First-principles data

amorphous SiBCN with 8% H (modelled as Si28B24N54C8H10), reaction B-C + HBr → B-Br + H-C of one molecule with one B-C bond, at one 1.65 Å bond picked as typical, with the attacked B bonded to 2 N and 1 C, and the leaving C to 3 B and 1 Si at angles of 103°, 113° and 117° to the bond, in the product / r2SCAN+rVV10 (remark: the glass is a bond-switching model; the molecule splits at another bond first) / distance between the attacked B and the leaving C 2.89 Å / B···Br separation of the attacked centre and the guest molecule's Br 1.98 Å / distance between the attacking molecule's bromine and the transferring hydrogen 2.80 Å / distance of the transferred hydrogen atom from the leaving carbon atom 1.09 Å